DFT-r2SCAN predicts that In5GaP4As2 (space group Cm) has an average volume per atom of 25.6 Å³ per atom.
DFT-PBEsol gives rhombohedral Pb₄SnSSe₄ (space group R3m) an average volume per atom of 27.4 Å³ per atom.
DFT-HSE06 gives monoclinic La₂Ru₂Al (space group C2/c) an average volume per atom of 22.0 Å³ per atom.
r²SCAN+D3(BJ) gives monoclinic PtNb₂Se₆ (space group C2/m) an average volume per atom of 22.0 Å³ per atom.
DFT-HSE06 gives monoclinic Zr₄Pt₄SnGeSi₂ (space group Pm) an average volume per atom of 19.6 Å³ per atom.
DFT-r2SCAN predicts that tetragonal Sc₂ZrPd (space group P4/mmm) has an average volume per atom of 20.7 Å³ per atom.
DFT-PBEsol predicts that tetragonal Cr₁₂FeRu₂ (space group I4/m) has an average volume per atom of 11.4 Å³ per atom.
DFT-HSE06 gives tetragonal CrPd₂Au (space group P4/mmm) an average volume per atom of 15.7 Å³ per atom.